{"compound": "Mg2Ru2P", "space_group": "P4/mbm", "method": "vdW-DF-cx", "DOS near EF (about ±0.2 eV) [states/eV per atom]": 0.328}
{"compound": "MgPdTe", "space_group": "F4̄3m", "method": "LAK", "ΔEf [eV per atom]": -0.63}
{"compound": "CsNS₃", "space_group": "R3m", "method": "PBEsol", "lowest optical-branch frequency at the BZ center (negative for an imaginary mode) [1/cm]": 67.19}
{"compound": "Na4GaI3Cl2", "space_group": "Cm", "method": "r2SCAN", "mean I–neighbor distance (6 nearest neighbors) [Å]": 3.201, "mean Cl–neighbor distance (6 nearest neighbors) [Å]": 2.979}
{"compound": "SnHfO₃", "space_group": "P2₁/m", "method": "PBEsol", "electron effective mass [m₀]": 1.05}
{"compound": "ZnSiN₂", "space_group": "I4̄2d", "system": "ε_biax = +1% in the (001) plane, all other strains zero", "method": "AK13", "calculated minimum direct band gap [eV]": 4.009}
{"compound": "SrInF₆", "space_group": "Fm3̄m", "method": "PBEsol", "lowest optical-branch frequency at the BZ center (negative for an imaginary mode) [1/cm]": 30.00}
{"compound": "alpha-Bi₂SeO₅", "system": "under biaxial strain of +1.5% in the (001) plane", "method": "AK13", "calculated bandgap [eV]": 3.93}
{"compound": "YAl₂", "space_group": "P6/mmm", "system": "under biaxial strain of -2% in the (0001) plane", "method": "MS-B86bl", "remark": "doubtful", "E(ε) − E(0) [meV atom⁻¹]": 8.750}
{"compound": "LaCuZnGa₂", "space_group": "I4̄m2", "method": "AM05", "volume per atom [Å³/atom]": 18.3}
{"compound": "CaH2S2", "space_group": "P-3m1", "method": "PBEsol+D3(BJ)", "volume per atom [Å³/atom]": 17.5}
{"compound": "CsRbK2Cl4", "space_group": "P2/m", "method": "HSE06", "lowest optical-branch frequency at the BZ center (negative for an imaginary mode) [1/cm]": 42.53}